Computed values

At the WC level, a (100)-oriented surface of ordered MgSe0.8Te0.2 (space group I-4m2) (8.6 Å slab) (remark: doubtful: it includes the strain energy of another functional's geometry) shows a surface energy of 0.51 J/m2. At the SevenNet-0 (machine-learned potential) level, a (10-10)-oriented surface of Sn2NiF6 (space group P-3) (20.3 Å slab) shows a surface energy of 0.14 J/m2. According to LAK, a (110)-oriented surface of Mg2GeO4 (space group Pbam) (8.9 Å slab) (remark: doubtful: it includes the strain energy of another functional's geometry) has a surface energy of 1.99 J/m2. At the r2SCAN+D4 level, the (10-10) surface of CsMgI3 (space group P63/mmc) (14.1 Å film) (remark: doubtful: it includes the strain energy of another functional's geometry) shows a surface energy of 0.11 J/m2. According to PBEsol+SOC, a (11-20)-oriented surface of UCu2P2 (space group P-3m1) (5.8 Å slab) (remark: doubtful: the reference from which the result counts may be unsound) has a surface energy of 1.33 J/m2. According to r2SCAN+D3(BJ), the (010) surface of Sc3Hf2NbN6 (space group C2/m) (14.1 Å film) (remark: doubtful: it includes the strain energy of another functional's geometry) has a surface energy of 3.45 J/m2. At the MACE-MPA-0 (machine-learned potential) level, the (101) surface of LaRu2Sb2 (space group I4/mmm) (12.3 Å film) shows a surface energy of 1.08 J/m2. According to PBEsol, a (100)-oriented surface of CaCoPdGe2 (space group I-4m2) (4.1 Å slab) has a surface energy of 1.28 J/m2.